Calculated properties

Task: estimate the r2SCAN meta-GGA result for ZrTiMn4 (space group C2/m).
Answer: mean Zr Bader volume 15.6 Å3, mean Ti Bader volume 12.2 Å3 and mean Mn Bader volume 16.2 Å3